Computed values

compound & case & functional & remark & ⁶⁷Zn quadrupolar coupling constant C_Q [MHz] & quadrupole asymmetry parameter η \\
\hline
amorphous phase of In-Ga-Zn-O with 2:1:3 cation stoichiometry & Zn atom (bonded to 4 O; 3.88 Å from the defect) at interstitial H (charge -1; as H on metal; nearest metals Zn at 1.7 Å, Zn at 1.7 Å, Zn at 2.5 Å, Zn at 2.7 Å and In at 3.0 Å) & r2SCAN & such values missed their lab check; a learned potential made the glass; usually not the lowest form at this charge; includes a lasting rearrangement of the glass & 20.1 & 0.51 \\
amorphous In-Zn oxide (In:Zn = 1:5) & Zn atom (with a share of the trapped electrons; neighbours O at 1.96 and 2.02 Å; H at 1.76 Å; nearest metal Zn at 2.51 Å; 1.71 Å from the defect) at an O vacancy with one H 2.7 Å away (charge -1; as H on metal; the missing O was bonded to 4 Zn; the metals nearest to the vacant site are Zn at 1.6 Å, Zn at 1.7 Å, Zn at 1.7 Å, Zn at 2.8 Å and Zn at 3.1 Å) & r2SCAN & such values missed their lab check; a learned potential made the glass; metals trap two of the electrons, and in HSE06 such forms are almost never as stable as charge +1 & 10.5 & 0.83 \\